reaction SiI$_2$OH* → SiI$_2$* + OH* on Mo/Si-terminated tetragonal MoSi$_2$(110) by rev-vdW-DF2 => O-Si separation at the saddle point for the dissociating bond 2.32 angstrom, rigid-slab imaginary frequency at the first-order saddle point, given as a positive number 112 cm^-1, net adsorbate charge at the transition state from Bader analysis -0.86 e, ΔE$_{ZPE}$‡ for the forward reaction 0.00 eV